HZO in Pc, tungsten–carbon complex (W_Hf–C_O), polar orthorhombic phase, Hf and Zr in alternate (001) planes, charge +1, spin 1/2, on the O site with 2 Hf and 1 Zr at a mean 2.11 Å, about C1 symmetry, nucleus: O with 2 Hf at 2.03 to 2.17 Å and 1 Zr at 2.15 Å, 2.7 Å from the atom with the most spin
functional: r2SCAN on HSE06 geometries
remark: this charge is never the stable one; in a test radical the isotropic part was over 25% off the all-electron value
Fermi contact hyperfine coupling a_iso of ¹⁷O: -11.0 MHz
anisotropic part b of the ¹⁷O hyperfine interaction (A∥ = a_iso + 2b): -4.22 MHz